With r2SCAN, we obtain for nickel impurity atoms dissolved in titanium disilicide in Fddd (element-rich limits at μ_i = μ_i(pure element) or where a vacancy formation energy reaches zero, other compounds neglected) (remark: this method missed its lab check) an equilibrium activation energy for diffusion by the Si vacancy mechanism, relative to its most stable site (Ti-rich limit) of 2.07 eV and a Si-rich equilibrium activation enthalpy of diffusion via V_Si, with its most stable site as the zero of energy of 3.62 eV.
With r2SCAN, we obtain for aluminum impurity atoms dissolved in cobalt disilicide in Fm-3m (element-rich limits at μ_i = μ_i(pure element) or where a vacancy formation energy reaches zero, other compounds neglected) (remark: this method missed its lab check; this route is in doubt) an equilibrium activation energy for diffusion by the Si vacancy mechanism, relative to its most stable site (Co-rich limit) of 3.40 eV and a Si-rich equilibrium activation enthalpy of diffusion via V_Si, with its most stable site as the zero of energy of 4.02 eV.
Calculations on platinum impurity atoms dissolved in nickel monosilicide in Pnma (element-rich limits at μ_i = μ_i(pure element) or where a vacancy formation energy reaches zero, other compounds neglected) with RPBE on r2SCAN geometries (remark: the same calculation in r2SCAN missed its lab check; may not be converged with the cell's size; this route is in doubt) yield an equilibrium activation energy for diffusion by the Si vacancy mechanism, relative to its most stable site (Ni-rich limit) of 2.02 eV and a Si-rich equilibrium activation enthalpy of diffusion via V_Si, with its most stable site as the zero of energy of 4.79 eV.
Calculations on dissolved Cu in TaSi2 in P6222 (rich limits set by the pure elements or spontaneous vacancies, ignoring other compounds) with r2SCAN (remark: this method missed its lab check) yield an equilibrium activation energy for diffusion by the Si vacancy mechanism, relative to its most stable site (Ta-rich limit) of 2.47 eV and a Si-rich equilibrium activation enthalpy of diffusion via V_Si, with its most stable site as the zero of energy of 3.16 eV.